tetragonal Sc2RuCo(110) slab (P4/mmm), 4.4 Å film | HISS (remark: doubtful) | E_vac − EF: 3.30 eV
orthorhombic Hf6TeS (I222) | r2SCAN meta-GGA | ρ: 12.48 g/cm³ | average distance from each atom to its closest neighbor: 2.710 Å | length of lattice vector a: 5.341 Å | b: 10.58 Å | unit-cell edge length c: 11.59 Å | mean separation ⟨d⟩ between tellurium and its 9 closest neighbors: 2.932 Å
tetragonal ADA (H6AsNO4), S substituting for N, 1 in 4 | HSE06 hybrid DFT (remark: doubtful: it includes the strain energy of another functional's geometry) | substitution energy E_sub: 4.28 eV
orthorhombic SrIrIn2Ga2 (Pmma), neutral Ir interstitial, 24-atom cell, from the pure elements | HSE06 hybrid DFT (remark: doubtful: it includes the strain energy of another functional's geometry) | defect formation enthalpy ΔHf: 0.33 eV